Calculated properties

Within DFT-r2SCAN, Mn2FeAl3 (100) in P4/mmm (top layer 3 Al, then Mn2Fe) is found to have an electron work function of 3.95 eV.